DFT results

In2Ga2AlP5 in R3m, no. 160 by revPBE+D3(BJ) => hole effective mass m_h* harmonically averaged over directions 0.225 m₀
RbYCdN2 in P222 by optB88-vdW => hole effective mass m_h* harmonically averaged over directions 2.427 m₀
Li2InGaO4 in P-3m1, no. 164 by DFT-PBE (remark: doubtful) => hole effective mass m_h* harmonically averaged over directions 1.429 m₀
Sb2OS2 in C2/m, sheet, 2 layers by optB88-vdW (remark: doubtful) => hole effective mass m_h* harmonically averaged over directions 1.336 m₀
Al6P2SbAs3 in Cm, no. 8 by DFT (r2SCAN) (remark: doubtful) => hole effective mass m_h* harmonically averaged over directions 0.312 m₀
Hf2TiS6 in C2/m, no. 12, 2D form, 2 layers by PBE+D3(BJ) => hole effective mass m_h* harmonically averaged over directions 0.221 m₀
NaLaSn2O6 in I-42m, no. 121 by DFT (r2SCAN) (remark: doubtful) => hole effective mass m_h* harmonically averaged over directions 1.716 m₀
Ba3SrSn4O12 in Pmm2, no. 25 by AM05 (remark: doubtful) => hole effective mass m_h* harmonically averaged over directions 1.671 m₀